Computed values

SiHBr3(a) → SiHBr2(a) + Br(a) on the Si-terminated (110) face of Mo5Si3 by RPBE//rev-vdW-DF2 => energy of the transition state relative to the gas-phase reactant 0.79 eV
the reaction CO2* → CO* + O* on Ir(100) by RPBE//rev-vdW-DF2 (remark: the top lies below the separated reactants or products) => energy of the transition state relative to the gas-phase reactant 0.60 eV
reaction Rh(EtCp)(cod)* → Rh(cod)* + (EtCp)* on Rh(111) precovered with 5.7 CO per nm², 1.57 nm² cell, cod: 1,5-cyclooctadiene by r2SCAN+rVV10//rev-vdW-DF2 (remark: the same calculation in rev-vdW-DF2 missed its lab check on clean surfaces' barriers; any barrier to entering the layer is left out; the saddle is mainly another motion than the bond's breaking; the slab's lower magnetic state isn't used) => energy of the transition state relative to the gas-phase reactant -2.84 eV
reaction MoH2Cp2* → MoHCp2* + H* on Mo(110) by rev-vdW-DF2 (remark: this method missed its lab check; it probably has a faster way to split) => energy of the transition state relative to the gas-phase reactant -4.50 eV
decomposition of AlCl3* to AlCl2* + Cl* on Al/Co-terminated CoAl(110) preloaded with 6.6 Cl/nm², 0.91 nm² cell by r2SCAN+rVV10//rev-vdW-DF2 (remark: the same calculation in rev-vdW-DF2 missed its lab check on clean surfaces' barriers; the saddle has no imaginary mode on a rigid slab; the energy of spin polarization is rev-vdW-DF2's; the layer rearranges into a higher form than its reference, and a lower one may exist; any barrier to entering the layer is left out; the slab's lower magnetic state isn't used) => energy of the transition state relative to the gas-phase reactant -0.24 eV
(CH3)2NNH2* dissociation to CH3N(CH2)NH2* + H* on CH2CHCH2/Ru(0001) with 2.9 CH2CHCH2 species/nm², 1.02 nm² cell by optB88-vdW//rev-vdW-DF2 (remark: the same calculation in rev-vdW-DF2 missed its lab check on clean surfaces' barriers; any barrier to entering the layer is left out) => energy of the transition state relative to the gas-phase reactant -0.32 eV
reaction Sc(acac)3* → Sc(acac)2* + acac* on Al/Sc-terminated Al3Sc(111) precovered with 3.4 C2H5 per nm², 2.03 nm² cell, acac: acetylacetonate by RPBE//rev-vdW-DF2 (remark: DFT didn't follow the whole path) => energy of the transition state relative to the gas-phase reactant 3.91 eV, energy of the transition state less that on the clean surface, both relative to the gas 2.95 eV
reaction Ru(Me-amd)2(CO)2* → Ru(Me-amd)(CO)2* + Me-amd* on Ru/Si-terminated CsCl-type RuSi(110), Me-amd: N,N'-dimethylacetamidinate by r2SCAN+rVV10//rev-vdW-DF2 (remark: the same calculation in rev-vdW-DF2 missed its lab check; the path may rise further; only an estimate, as no saddle converged) => energy of the transition state relative to the gas-phase reactant -1.21 eV
reaction CoCp2* → Co(cyclo[CCHCHCHCH])(Cp)* + H* on Co/Si-terminated CoSi(100) precovered with 5.1 CH3 per nm², 1.56 nm² cell by r2SCAN+rVV10//rev-vdW-DF2 (remark: the same calculation in rev-vdW-DF2 missed its lab check on clean surfaces' barriers; any barrier to entering the layer is left out; the slab's lower magnetic state isn't used) => energy of the transition state relative to the gas-phase reactant -0.58 eV
H2O* → OH* + H* elementary reaction on Si-terminated PtSi ((011) facet, axes b < a < c) with an O precoverage of 7.6 per nm², 1.58 nm² cell by RPBE//rev-vdW-DF2 (remark: the layer has a lower arrangement that the search missed; the surface itself rearranges; counts from the reactant's rearranged layer; may include a further rebuilding of the surface; any barrier to entering the layer is left out) => energy of the transition state relative to the gas-phase reactant 0.28 eV
decomposition of surface-bound SiH2Cl2 to surface-bound SiHCl2 and H on Si-terminated MnP-type RhSi(011) (b < a < c) bearing a F precoverage of 10.1 per nm², 1.58 nm² cell by r2SCAN+rVV10//rev-vdW-DF2 (remark: the same calculation in rev-vdW-DF2 missed its lab check on clean surfaces' barriers; the layer has a lower arrangement that the search missed; the surface itself rearranges; counts from the reactant's rearranged layer; may include a further rebuilding of the surface; any barrier to entering the layer is left out) => energy of the transition state relative to the gas-phase reactant -0.49 eV
dissociation of adsorbed SiH2I2 into adsorbed SiH2I and I on the Cl-covered, Si-terminated TaSi2(10-12) surface (9.2 Cl nm⁻²), 1.53 nm² cell by rev-vdW-DF2 (remark: this method missed its lab check on clean surfaces' barriers; the layer has a lower arrangement that the search missed; the barrier may be too high, as the path starts above the reactants' lowest state; the surface itself rearranges; counts from the reactant's rearranged layer; the top may be too high, as its layer is in a higher form than the reactant's; may include a further rebuilding of the surface; the layer is metastable; DFT didn't follow the whole path) => energy of the transition state relative to the gas-phase reactant 2.17 eV
the reaction Mo(C6H6)2* → Mo(C6H6)* + C6H6* on Si-terminated tetragonal MoSi2(112) precovered with 6.1 Cl per nm², 1.65 nm² cell by rev-vdW-DF2 (remark: this method missed its lab check on clean surfaces' barriers; the barrier may be too high, as the path starts above the reactants' lowest state; the surface itself rearranges; the layer rearranges into a higher form than its reference, and a lower one may exist; the search may have missed a lower arrangement of the layer; may include a further rebuilding of the surface; only an estimate, as no saddle converged) => energy of the transition state relative to the gas-phase reactant 1.26 eV
reaction Al(C2H5)2(EtCp)* → Al(C2H5)(EtCp)* + C2H5* on Al-terminated NiAl(100) by rev-vdW-DF2 (remark: this method missed its lab check) => energy of the transition state relative to the gas-phase reactant -2.36 eV
conversion of Cu(acac)2* to co-adsorbed Cu(CH3C(O)CHC(CH2)O)(acac)* and H* on Al-terminated θ-phase CuAl2(001) covered beforehand with 5.5 CH3 per nm², 1.83 nm² cell, acac: acetylacetonate by RPBE//rev-vdW-DF2 (remark: the surface itself rearranges; the layer rearranges into a higher form than its reference, and a lower one may exist; any barrier to entering the layer is left out) => energy of the transition state relative to the gas-phase reactant 1.36 eV
the reaction Al(N(CH3)2)3* → Al(N(CH3)2)2* + N(CH3)2* on Al-terminated RuAl(100) precovered with 3.1 N(CH3)2 per nm², 1.61 nm² cell by optB88-vdW//rev-vdW-DF2 (remark: the same calculation in rev-vdW-DF2 missed its lab check on clean surfaces' barriers; the layer rearranges into a higher form than its reference, and a lower one may exist; the search may have missed a lower arrangement of the layer; any barrier to entering the layer is left out) => energy of the transition state relative to the gas-phase reactant -1.65 eV
Al(CH3)2F* fragmentation step giving Al(CH3)F* + CH3* on an Pt(111) slab by r2SCAN+rVV10//rev-vdW-DF2 (remark: the same calculation in rev-vdW-DF2 missed its lab check; further bonds break past the saddle) => energy of the transition state relative to the gas-phase reactant -2.83 eV
*Al(C2H5)3 decomposition to *Al(C2H5)2 + *C2H5 over the Al-terminated (110) facet of Al3Ta already covered by 7.2 Cl adatoms per nm², 1.4 nm² cell by rev-vdW-DF2 (remark: this method missed its lab check on clean surfaces' barriers; the barrier may be far too high, as the path may not begin at the reactant's lowest pose; the surface itself rearranges; counts from the reactant's rearranged layer; the top may be too high, as its layer is in a higher form than the reactant's; may include a further rebuilding of the surface; any barrier to entering the layer is left out) => energy of the transition state relative to the gas-phase reactant -0.19 eV
the reaction NiCp(NO)* → Ni(cyclo[CCHCHCHCH])(NO)* + H* on Ni/Si-terminated NiSi(111) precovered with 2.6 N(CH3)2 per nm², 1.16 nm² cell by rev-vdW-DF2 (remark: this method missed its lab check on clean surfaces' barriers; the layer rearranges into a higher form than its reference, and a lower one may exist; a lower path may have been missed) => energy of the transition state relative to the gas-phase reactant -0.42 eV
surface reaction Al(CH3)2Cl* → Al(CH3)2* + Cl* on aluminum-terminated Al3Ti(110) precovered with 8.6 CH3/nm², 1.4 nm² cell by optB88-vdW//rev-vdW-DF2 (remark: the same calculation in rev-vdW-DF2 missed its lab check on clean surfaces' barriers; the layer has a lower arrangement that the search missed; the saddle has no imaginary mode on a rigid slab; the surface itself rearranges; the layer rearranges into a lower form than its reference; the layer is metastable; a reactant or product has no intact minimum) => energy of the transition state relative to the gas-phase reactant 2.75 eV
SiH3Cl(ads) → SiH2Cl(ads) + H(ads) on Si-terminated CoSi2(111), iPr-amd-precovered at 1.3 nm⁻², 1.49 nm² cell, iPr-amd: N,N'-diisopropylacetamidinate by r2SCAN+rVV10//rev-vdW-DF2 (remark: the same calculation in rev-vdW-DF2 missed its lab check on clean surfaces' barriers; any barrier to entering the layer is left out; DFT didn't follow the whole path) => energy of the transition state relative to the gas-phase reactant -0.02 eV
the reaction SiCl4* → SiCl3* + Cl* on Si-terminated Mo3Si(110) precovered with 11.8 N per nm², 1.35 nm² cell by r2SCAN+rVV10//rev-vdW-DF2 (remark: the same calculation in rev-vdW-DF2 missed its lab check on clean surfaces' barriers; the layer has a lower arrangement that the search missed; the surface itself rearranges; counts from the reactant's rearranged layer; may include a further rebuilding of the surface) => energy of the transition state relative to the gas-phase reactant -0.17 eV
reaction Ti(CH3)Cl3* → Ti(CH2)Cl3* + H* on Al-terminated γ-TiAl(110) precovered with 8.8 CH3 per nm², 1.37 nm² cell by rev-vdW-DF2 (remark: this method missed its lab check on clean surfaces' barriers; the layer has a lower arrangement that the search missed; the surface itself rearranges; the search may have missed a lower arrangement of the layer; may include a further rebuilding of the surface; the layer is metastable; any barrier to entering the layer is left out; only an estimate, as no saddle converged) => energy of the transition state relative to the gas-phase reactant 0.12 eV